DFT results

clean (101̄0)-oriented InN surface, neutral S atom on N's site, 1.61 nm² slab cell by r²SCAN+rVV10 → Bader charge of the S atom in the top atomic layer -0.95 e, net atomic charge of S from Bader analysis, second layer -1.02 e, Bader charge of the S atom in the third atomic layer -1.07 e, QTAIM charge of the S atom in the fourth atomic layer -1.05 e, Bader charge of S in the fifth subsurface layer -1.06 e